crystal, system, theory, remark, core-level In 3d binding-energy shift (relative to its element's mean in the defect-free film) [eV]
"InGaZnO4 (amorphous, low density, 5.24 g/cm³)", "In atom (with a share of the trapped electrons; neighbours O at 2.15, 2.29, 2.31 and 2.54 Å; nearest metal In at 2.86 Å; 3.44 Å from the defect) at interstitial H (charge -1; as a hydroxyl; nearest metals In at 2.6 Å, Zn at 2.6 Å, Ga at 3.0 Å, Ga at 3.0 Å and Ga at 3.1 Å)", HSE06 ΔSCF on r2SCAN geometries, "not checked against measurements; a learned potential made the glass; metals trap two of the electrons, and in HSE06 such forms are almost never as stable as charge +1; without the cell's charged background, about 0.2 eV higher per unit of positive charge", -0.29